DFT results

formula & symmetry & method & remark & result \\
\hline
TiP2O6F2 & P-3m1, trigonal & r2SCAN+rVV10 & has imaginary modes & most imaginary phonon frequency -47 cm-1; highest phonon frequency 1317 cm-1; highest longitudinal phonon frequency at gamma 1297 cm-1 \\
La3PtGa5O14 & P321, trigonal & DFT (r2SCAN) & has imaginary modes & most imaginary phonon frequency -16 cm-1; highest phonon frequency 765 cm-1 \\